According to r²SCAN+SOC, a (0 0 1)-oriented surface of PdBiAs (P2$_1$3) (d$_{slab}$ = 12.7 Å) (remark: doubtful: it includes the strain energy of another functional's geometry) has a surface energy γ of 0.6 J/m2.

According to MACE-MPA-0 (machine-learned potential), Pt$_7$Cu$_5$ (Pmm2) has a bulk modulus K of 204 GPa.

According to hybrid DFT (HSE06), the neutral Sn$_\text{Si}$ defect (site 1 of 3) in Sn$_3$Si$_3$CGe$_5$ (Cm) (supercell size: 36 atoms, reference: pure elements) (remark: doubtful: it includes the strain energy of another functional's geometry) has a formation enthalpy of 0.4 eV.

At the HSEsol level, a sheet of ordered In$_{0.5}$Ga$_{0.5}$Te (P3m1) (1-layer slab) shows a calculated band-gap energy of 2.0 eV.

According to DFT (r2SCAN), the neutral Vac$_\text{Si}$ defect in ScCu$_2$Si (Cmcm) (32 atoms per supercell) has a DOS near E$_F$ (about ±0.4 eV) of 0.416 states/eV per atom.

At the hybrid DFT (HSE06) level, MgAg$_2$SiTe$_4$ (I$\bar{4}$2m) shows a hole effective mass m$_h$* harmonically averaged over directions of 0.295 mₑ.

According to hybrid DFT (HSE06), a (11$\bar{2}$0)-oriented surface of Ca$_2$LaAg$_2$Ge$_2$ (R$\bar{3}$m) (d$_{slab}$ = 4.6 Å) has a workfunction of 3.0 eV.

According to OFR2, Zr$_2$PdAl$_2$ (P4/mbm) has a calculated band-gap energy of 0.0 eV.